- KHBr2 in I4/mcm, No. 140: vdW-DF3-opt2 volume 26 Å³ per atom
- Sn5Se6 in C2/m, No. 12: SevenNet-l3i5 (machine-learned potential) volume 29 Å³ per atom
- Ba2Sr3SnS6 in C2, No. 5: PET-MAD-S 1.6 (machine-learned potential) volume 29 Å³ per atom
- RbKGeF6 in P3m1, No. 156: SevenNet-0 (machine-learned potential) volume 16 Å³ per atom